1. wurtzite gallium mononitride in P6₃mc, Zn_Ga-Zn_Ga pair, charge 0, spin 1, about Cs symmetry, nucleus: Ga with 4 N at 1.92 to 1.96 Å, 3.83 Å from the atom with the most spin: PBEsol on HSE06 geometries (remark: probably depends on the cell's size) CQ(⁶⁹Ga) -9.72 MHz, spin-up minus spin-down electron count in the atom's Voronoi cell 0.002 electrons